Computed values

Within r²SCAN, hexagonal Mn4SbAs3 (space group No. 187) is found to have a nearest-neighbour bond length d(Mn–As) of 2.61 Å and a nearest-neighbour bond length d(Mn–Sb) of 2.74 Å. monoclinic La3Cu2Sn4 intermetallic (space group No. 12) was studied in r²SCAN, where its nearest-neighbour bond length d(Cu–Sn) equals 2.53 Å, its nearest-neighbour bond length d(La–Cu) equals 3.25 Å and its nearest-neighbour bond length d(La–Sn) equals 3.38 Å. Within r²SCAN, cubic LiGdHgPb intermetallic (space group No. 216) is found to have a nearest-neighbour bond length d(Gd–Hg) of 3.17 Å, a nearest-neighbour bond length d(Li–Hg) of 3.17 Å and a nearest-neighbour bond length d(Li–Pb) of 3.17 Å. Within r²SCAN, Ba2Ir3Sn5 (space group Ibam) is found to have a nearest-neighbour bond length d(Ir–Sn) of 2.67 Å and a nearest-neighbour bond length d(Ba–Sn) of 3.33 Å. FeCo2Pt6 (space group Fmmm) was studied in r²SCAN, where its nearest-neighbour bond length d(Co–Pt) equals 2.64 Å and its nearest-neighbour bond length d(Fe–Pt) equals 2.64 Å. Within r²SCAN, LiC2O2 (space group C2/m) is found to have a nearest-neighbour bond length d(C–O) of 1.25 Å and a nearest-neighbour bond length d(Li–O) of 1.94 Å. rhombohedral barium protactinium iridium oxide Ba4PaIr3O12 (space group No. 166) was studied in r²SCAN, where its nearest-neighbour bond length d(Ir–O) equals 2.01 Å, its nearest-neighbour bond length d(Pa–O) equals 2.15 Å and its nearest-neighbour bond length d(Ba–O) equals 2.75 Å. K3PoF (space group Pm-3m) was studied in r2SCAN+rVV10, where its nearest-neighbour bond length d(K–F) equals 2.64 Å and its nearest-neighbour bond length d(K–Po) equals 3.73 Å. orthorhombic Y2NiRhAl4 intermetallic (space group No. 38) was studied in r²SCAN, where its nearest-neighbour bond length d(Ni–Al) equals 2.44 Å, its nearest-neighbour bond length d(Rh–Al) equals 2.54 Å, its nearest-neighbour bond length d(Y–Ni) equals 2.82 Å and its nearest-neighbour bond length d(Y–Rh) equals 2.82 Å. Within r²SCAN, tetragonal MgMnIr4Ga2 intermetallic (space group No. 123) is found to have a nearest-neighbour bond length d(Ir–Ga) of 2.61 Å, a nearest-neighbour bond length d(Mn–Ir) of 2.61 Å and a nearest-neighbour bond length d(Mg–Ir) of 2.64 Å. C26H38CuN4O8 (space group P1) was studied in r2SCAN+rVV10, where its nearest-neighbour bond length d(H–C) equals 1.07 Å, its nearest-neighbour bond length d(C–O) equals 1.23 Å, its nearest-neighbour bond length d(N–C) equals 1.33 Å and its nearest-neighbour bond length d(Cu–O) equals 1.93 Å. Within r²SCAN, trigonal K3Na(NO3)2 (space group No. 164) is found to have a nearest-neighbour bond length d(N–O) of 1.33 Å, a nearest-neighbour bond length d(Na–O) of 2.39 Å and a nearest-neighbour bond length d(K–O) of 2.72 Å. monoclinic Ba2Mg3Pt2 intermetallic (space group No. 12) was studied in r²SCAN, where its nearest-neighbour bond length d(Mg–Pt) equals 2.73 Å and its nearest-neighbour bond length d(Ba–Pt) equals 3.30 Å. HoCr2Al20 (space group Fd-3m) was studied in r²SCAN, where its nearest-neighbour bond length d(Cr–Al) equals 2.54 Å, its Al–Al nearest-neighbor distance equals 2.69 Å and its nearest-neighbour bond length d(Ho–Al) equals 3.10 Å. CaAg2Se2 (space group P-3m1) was studied in r²SCAN, where its nearest-neighbour bond length d(Ag–Se) equals 2.75 Å and its nearest-neighbour bond length d(Ca–Se) equals 2.97 Å. Within r2SCAN+rVV10, Y8Sn3AsTe4 (space group R-3m) is found to have a nearest-neighbour bond length d(Y–As) of 2.95 Å, a nearest-neighbour bond length d(Y–Sn) of 3.01 Å and a nearest-neighbour bond length d(Y–Te) of 3.13 Å. NiSnF6 (space group C2/m) was studied in r2SCAN+U, where its nearest-neighbour bond length d(Sn–F) equals 1.97 Å and its nearest-neighbour bond length d(Ni–F) equals 1.99 Å. Within r2SCAN+rVV10, rhombohedral thallium bismuth neptunium sulfide Tl3Bi3NpS8 (space group No. 166) is found to have a nearest-neighbour bond length d(Np–S) of 2.71 Å, a nearest-neighbour bond length d(Bi–S) of 2.82 Å and a nearest-neighbour bond length d(Tl–S) of 3.17 Å. orthorhombic Ba4Y2Cu5FeO14 (space group No. 65) was studied in r2SCAN+U, where its nearest-neighbour bond length d(Fe–O) equals 1.83 Å, its nearest-neighbour bond length d(Cu–O) equals 1.86 Å, its nearest-neighbour bond length d(Y–O) equals 2.39 Å and its nearest-neighbour bond length d(Ba–O) equals 2.73 Å. Sc2Zr3Ni4 (space group P21/c) was studied in r²SCAN, where its Ni–Ni nearest-neighbor distance equals 2.32 Å, its nearest-neighbour bond length d(Zr–Ni) equals 2.56 Å and its nearest-neighbour bond length d(Sc–Ni) equals 2.69 Å. Rb2Np3RuO12 (space group P-1) was studied in r2SCAN+U, where its nearest-neighbour bond length d(Ru–O) equals 1.90 Å, its nearest-neighbour bond length d(Np–O) equals 1.95 Å and its nearest-neighbour bond length d(Rb–O) equals 3.22 Å. triclinic C28H34Cl4Cu2N4O2 (space group No. 1) was studied in r2SCAN+rVV10, where its nearest-neighbour bond length d(Cu–Cl) equals 2.25 Å. hexagonal Mg2SbN (space group No. 194) was studied in r²SCAN, where its nearest-neighbour bond length d(Mg–N) equals 2.13 Å and its nearest-neighbour bond length d(Mg–Sb) equals 3.24 Å. Sc4PbC2Bi (space group P-6m2) was studied in r²SCAN, where its nearest-neighbour bond length d(Sc–C) equals 2.29 Å, its nearest-neighbour bond length d(Sc–Bi) equals 3.19 Å and its nearest-neighbour bond length d(Sc–Pb) equals 3.21 Å. monoclinic Ti6C2O3N (space group No. 12) was studied in r²SCAN, where its nearest-neighbour bond length d(Ti–C) equals 2.07 Å, its nearest-neighbour bond length d(Ti–N) equals 2.09 Å and its nearest-neighbour bond length d(Ti–O) equals 2.20 Å. La2Co (space group P-1) was studied in r²SCAN, where its nearest-neighbour bond length d(La–Co) equals 2.45 Å. Y2Ni4GaSi3 (space group P-4m2) was studied in r²SCAN, where its nearest-neighbour bond length d(Ni–Si) equals 2.28 Å, its nearest-neighbour bond length d(Ni–Ga) equals 2.36 Å and its nearest-neighbour bond length d(Y–Ni) equals 3.01 Å. tetragonal manganese gallium ruthenium oxide MnGaRuO6 (space group No. 102) was studied in r2SCAN+U, where its nearest-neighbour bond length d(Mn–O) equals 1.88 Å, its nearest-neighbour bond length d(Ru–O) equals 1.93 Å and its nearest-neighbour bond length d(Ga–O) equals 1.94 Å. Hf6FeSe2 (space group P-62m) was studied in r²SCAN, where its nearest-neighbour bond length d(Hf–Fe) equals 2.53 Å and its nearest-neighbour bond length d(Hf–Se) equals 2.85 Å. tetragonal cesium barium protactinium oxide Cs2BaPa2O7 (space group No. 139) was studied in r²SCAN, where its nearest-neighbour bond length d(Pa–O) equals 2.01 Å, its nearest-neighbour bond length d(Ba–O) equals 2.97 Å and its nearest-neighbour bond length d(Cs–O) equals 3.10 Å. hexagonal RbPaPo3 (space group No. 194) was studied in r2SCAN+rVV10, where its nearest-neighbour bond length d(Pa–Po) equals 3.10 Å and its nearest-neighbour bond length d(Rb–Po) equals 4.08 Å. Within r²SCAN, tetragonal Fe2Rh5Pt intermetallic (space group No. 139) is found to have a nearest-neighbour bond length d(Fe–Rh) of 2.68 Å, a nearest-neighbour bond length d(Rh–Pt) of 2.68 Å and a Rh–Rh nearest-neighbor distance of 2.68 Å.